crystal & space group & case & functional & rough share of the projected density of states at the Fermi level (on W) [%] & rough share of the projected density of states at the Fermi level (on Ag) [%] \\
\hline
tungsten (W) & No. 229 & random substitution of tungsten by silver, c = 3.0/100 per lattice site & r2SCAN on PBEsol geometries & 98 & 2 \\